First-principles data

At the r2SCAN level, As substituting for Se in Sr2Mn2OSe2F2 (I4/mmm) (1 in 8) shows a lattice parameter along the a axis of 4.114 Å, a lattice parameter c of 19.01 Å, an avg. dopant–NN distance (4 neighbors) of 2.640 Å and a ΔV/V (per-atom volumes) of -0.545 %.

According to LDA, Ba2CaB2S6 (#12) (remark: doubtful: it includes the strain energy of another functional's geometry) has a ΔE_f of -1.49 eV/atom.

According to PBEsol, a neutral V_S center in Rb4MoS4 (#215) (36-atom cell) has a total magnetization of the cell of 8 μ_B and a highest spin moment of any atom of 1.520 μ_B.

At the HSE12 level, a Bi_Se center (site 2 of 2) in ordered Rb0.5K0.5LiSe (#99) (1 in 8) shows a total magnetization of the cell of 1 μ_B and a highest spin moment of any atom of 0.409 μ_B.

At the HSE06 level, a (10-10) surface slab of Sr5Mg (about 12 Å thick ({11-20} on the underlying hexagonal axes), with Ba for the outermost Sr) shows a WF of 2.38 eV.

According to LDA, a Cl_Se center in a sheet of TeSe2 (1 in 24) (remark: doubtful) has a valence band maximum below the vacuum level of 5.18 eV.

At the PBEsol+D3(BJ) level, a neutral V_B center in wurtzite BP (#186) (36-atom cell, B-rich) (remark: doubtful: it includes the strain energy of another functional's geometry) shows a defect formation energy of 3.95 eV.

According to HSE06, BaGa5 (#191) (remark: doubtful: it includes the strain energy of another functional's geometry) has a ΔE_f of -0.29 eV/atom.

According to HSE06, a (001) surface slab of ZrTi3Nb3 (about 15 Å thick (on the ordered crystal's own axes)) has a WF of 3.21 eV.

According to HSE06, a Zr_Ga center in chalcopyrite CuGaTe2 (1 in 8) has a calculated HOMO-LUMO gap of 0.807 eV, a total magnetization of the cell of 1 μ_B and a highest spin moment of any atom of 0.603 μ_B.

At the vdW-DF2 level, a La_Sr center in Sr2Pt3Sn (#166) (1 in 8) shows an electronic DOS in a window of about ±0.4 eV centered on the Fermi energy of 0.465 states/eV per atom.

At the rMGGAC level, BaPbAl4O8 (#6) (remark: doubtful) shows an electron effective mass m* of 3.79 mₑ.

At the PBEsol level, Cs2InBr5 (#107) shows a θ_D^el of 91.08 K.

At the r2SCAN level, the (11-20) facet of TaNb2C2 (#166) (7.8 Å film) shows a WF of 3.41 eV.

At the HSE06 level, the (100) facet of In5GaP6 (#5) (18.5 Å film) shows a calculated direct band gap of 1.748 eV.

At the PBEsol level, Cr substituting for Al in ZnAl2O4 spinel (Fd-3m) (1 in 8) shows a calculated largest eigenvalue gap in the neighborhood of the Fermi level of 2.167 eV and a calculated HOMO-LUMO gap of 2.167 eV.

According to WC, ScZr2Al (#123) has an electronic DOS in a window of about ±0.4 eV centered on the Fermi energy of 0.984 states/eV per atom.

At the r2SCAN level, Co substituting for Ru in L12 NbRu3 (Pm-3m) (8.33% Co) shows a lattice parameter along the a axis of 3.853 Å, an avg. dopant–NN distance (12 neighbors) of 2.698 Å and a ΔV/V (per-atom volumes) of -1.452 %.

At the rev-vdW-DF2 level, IrBr3 (#12) shows an electron effective mass m* of 0.95 mₑ.

At the r2SCAN level, a neutral Pd_Nb center in Nb2Pd9Bi (#123) (24-atom cell) shows a mean radial shift ⟨Δr⟩ of the defect's first neighbours (negative if inward) of 0.022 Å and a displacement d_max of the most displaced host atom of 0.230 Å.

According to PBEsol+SOC, a Zn_Si center (site 1 of 2) in keatite (SiO2) (#96) (1 in 12) has a calculated largest eigenvalue gap in the neighborhood of the Fermi level of 4.179 eV and a calculated HOMO-LUMO gap of 0.788 eV. Experimentally, undoped SiO2 (amorphous, fused silica) has a band gap of 8.9 eV.

At the SevenNet-l3i5 (machine-learned potential) level, HgSn3SbP (P21/m) shows an average volume per atom of 29.0 Å³/atom.

According to HSE12s, the (100) surface of CaCo2BP (I4mm) (7.2 Å film) has a WF of 4.07 eV.

According to r2SCAN, a neutral V_Cu center (next to 4 Co, 6 Cu and 2 Pt) in Co2PtCu5 (#65) (32-atom cell) has an electronic DOS in a window of about ±0.4 eV centered on the Fermi energy of 0.502 states/eV per atom, a spin polarization near the Fermi level of -41.28 % and a highest spin moment of any atom of 1.980 μ_B.